Computed values

compound & symmetry & system & method & remark & E$_f$ [eV] \\
\hline
tetragonal intermetallic Y$_2$Pd$_2$Ga & P4/mbm & neutral Pd-on-Ga antisite defect, 30-atom cell, μ$_i$ = μ$_i$(pure element) & HSE06 & doubtful: it includes the strain energy of another functional's geometry & -0.2 \\
monoclinic ordered Sn$_{0.25}$Ge$_{0.75}$ & C2/m & neutral missing Ge atom (site 3 of 6), supercell of 32 atoms, under tin-rich conditions & HSE06 & doubtful: it includes the strain energy of another functional's geometry & 2.8 \\
beta-KP$_2$SbSe$_6$ & - & neutral Se-on-Sb antisite defect, 40-atom cell, μ$_i$ = μ$_i$(pure element) & r2SCAN & - & 1.9 \\
ReTa$_{3}$Se$_{8}$ & Imm2, orthorhombic & $\mathrm{V_{Se}}^{×}$ (site 3 of 4), 24-atom cell, from the pure elements & r²SCAN+rVV10 & - & 2.7 \\
tetragonal intermetallic CrFe$_2$Al & P4/mmm & neutral missing Al atom, 32-atom cell, μ$_i$ = μ$_i$(pure element) & PET-OMat-S (machine-learned potential) & - & 3.0 \\
In3GaTeS3 & Pm & neutral In vacancy (next to 1 Ga, 1 S and 4 Te), 32-atom cell, from the pure elements & MACE-MPA-0 (machine-learned potential) & doubtful: it relaxed to a cell whose proportions differ from the given one's by over 8% & 1.6 \\
trigonal ordered MoS$_{1.75}$Te$_{0.25}$ & P3m1 & neutral missing S atom (site 4 of 7), 36-atom cell, μ$_i$ = μ$_i$(pure element) & MACE-MPA-0+D3(BJ) (machine-learned potential) & - & 3.1 \\
Sr2Au4InGa3 & P-4m2 & neutral Ga vacancy (4-fold site), 30-atom cell, from the pure elements & HSE06 & doubtful: it includes the strain energy of another functional's geometry & 1.1 \\
CaSiF6 & Fm-3m & neutral Ca vacancy, 32-atom cell, from the pure elements & LDA & doubtful: it includes the strain energy of another functional's geometry & 15.1 \\
NaAu3HfTe4 & P-43m & neutral Te vacancy, 36-atom cell, from the pure elements & SCAN+rVV10 & doubtful: it includes the strain energy of another functional's geometry & 3.0 \\
monoclinic ordered Sn$_{0.25}$Ge$_{0.625}$Si$_{0.125}$ & Cm & neutral Si-on-Sn antisite defect (next to 1 Ge, 2 Si and 1 Sn), 32-atom cell, μ$_i$ = μ$_i$(pure element) & HSE06 & doubtful: it includes the strain energy of another functional's geometry & -0.1 \\
UPb2TeO8 & P21/c & neutral O vacancy (site 1 of 4), 24-atom cell, from the pure elements & HSE06 & - & 3.0 \\
RhCu2Zn5 & C2/m & neutral Zn vacancy (next to 4 Cu, 2 Rh and 6 Zn), 32-atom cell, from the pure elements & BEEF-vdW & doubtful: it includes the strain energy of another functional's geometry & 0.7 \\
TaNbW14 & Cmmm & neutral W vacancy (site 3 of 6), 32-atom cell, from the pure elements & r2SCAN & - & 3.9 \\
tetragonal intermetallic Ti$_5$CuAl$_4$ & P4/mmm & neutral missing Cu atom, 40-atom cell, μ$_i$ = μ$_i$(pure element) & PET-OMat-S (machine-learned potential) & - & 1.5 \\
tetragonal intermetallic NbMoNi$_2$Al$_4$ & P$\bar{4}$m2 & neutral missing Al atom (next to 4 Al, 4 Nb and 4 Ni), 32-atom cell, μ$_i$ = μ$_i$(pure element) & r²SCAN+SOC & - & 2.1 \\
tetragonal intermetallic Sr$_2$Rh$_4$Sn$_3$Bi & P$\bar{4}$m2 & neutral missing Rh atom (site 1 of 3), 30-atom cell, μ$_i$ = μ$_i$(pure element) & r2SCAN & - & 0.9 \\
CaMg4Sn3 & P4/mmm & neutral Mg vacancy, 32-atom cell, from the pure elements & rev-vdW-DF2 & doubtful: it includes the strain energy of another functional's geometry & 0.5 \\
cubic copper platinum antimonide CuPtSb & F$\bar{4}$3m & neutral missing Cu atom, 24-atom cell, μ$_i$ = μ$_i$(pure element) & PBEsol & - & 0.3 \\
orthorhombic francium sodium phosphide FrNa$_2$P & Pmmn & neutral missing P atom, 32-atom cell, μ$_i$ = μ$_i$(pure element) & r²SCAN+D4 & - & 2.9 \\
La3CdAlS7 & P63 & neutral S vacancy (site 3 of 3), 24-atom cell, from the pure elements & PBEsol & - & 3.5 \\
Sc3InAl2N6 & Cm & neutral Al-on-Sc antisite (site 3 of 3), 36-atom cell, from the pure elements & PET-OMat-S (machine-learned potential) & - & 1.9 \\
tetragonal intermetallic NbW$_5$Mo$_2$ & I4/mmm & neutral missing W atom (next to 8 W), 32-atom cell, μ$_i$ = μ$_i$(pure element) & HSE06 & doubtful: it includes the strain energy of another functional's geometry & 5.0 \\
trigonal intermetallic ScHf$_3$Zn$_8$ & P3m1 & neutral Sc-on-Hf antisite defect (next to 3 Hf, 1 Sc and 12 Zn), 36-atom cell, μ$_i$ = μ$_i$(pure element) & r2SCAN & - & -0.4 \\